First-principles data

Formula, Symmetry, Case, Method, Remark, Result
rhombohedral TiHf2Nb3C3, #146, on the lattice of TiTa2Nb3C3, r²SCAN, -, mean density of states in a window of roughly ±0.2 eV centred on EF 0.847 states/eV per atom
tetragonal CaFe2Al3, #123, +1.12% shear strain between [110] and [001], r2SCAN+SOC, -, mean density of states in a window of roughly ±0.2 eV centred on EF 0.516 states/eV per atom; maximum local spin moment 2.381 μ_B; maximum magnitude of the site-projected orbital moment 0.064 μ_B
W2HfSi2C5, P3m1, on the lattice of W2TiSi2C5, r²SCAN, -, mean density of states in a window of roughly ±0.2 eV centred on EF 0.474 states/eV per atom
NbOsP, F-43m, -, PBEsol, -, lowest optical phonon frequency at Γ (imaginary shown as negative) 234.0 cm^-1
orthorhombic Cd2HgZnSeS3, #25, -, HSE06, -, volume 25 Å3/atom
tetragonal Be2SeTe, #122, -, PBEsol, -, total (electronic + ionic) dielectric constant 8
tetragonal ZrAuLi, #107, -, MS-B86bl, -, volume 18 Å3/atom
rhombohedral CsCa2InCl6, #146, -, HSE06+BSE, -, Eb^exc of the direct-exciton ground state 0.820 eV; E_opt (first bright exciton) 4.165 eV; refractive index at 589 nm including excitonic effects 1.969
rhombohedral In5N2As2Sb, #160, -, r²SCAN, -, lowest optical phonon frequency at Γ (imaginary shown as negative) 25.37 cm^-1
hexagonal InGeSb, #186, on the lattice of InSnSb, PBEsol, without LO-TO splitting, highest optical phonon frequency at Γ 156 cm^-1
rhombohedral TlSbF6, #166, +4.5% shear strain between [1-100] and [11-20], HSE06, -, theoretical VBM–CBM gap 5.5 eV
rhombohedral ScInGa2N4, #166, +1.2% biaxial strain in the (0001) plane, PBEsol, -, "energy difference ΔE with respect to the unstrained lattice 4.384 meV per atom; average in-plane normal stress (+ tensile, − compressive) 5.521 GPa"
trigonal HfZr3STe7, #156, -, r2SCAN+rVV10, -, mean density of states in a window of roughly ±0.4 eV centred on EF 0.256 states/eV per atom
Ag4Zr2Se3S3, Cm, -, r²SCAN, doubtful, mean electronic dielectric constant ε∞ 8.560; polarization-averaged long-wavelength refractive index 2.926
tetragonal Zr2Ge, #140, -, HISS, -, bulk modulus B 136 GPa
InGeTe2, R-3m, +1% uniaxial strain along [1-100], PBEsol, -, lowest optical phonon frequency at Γ (imaginary shown as negative) 61.72 cm^-1